Simulation summary

Crystal; Symmetry; Theory; Remark; Excess enthalpy over a mechanical mixture of C2/m Pd5Ni and C2/m Pd5Cd [meV atom⁻¹]
NiCdPd10; C2/m, #12; AM05; doubtful: it includes the strain energy of another functional's geometry; 8.456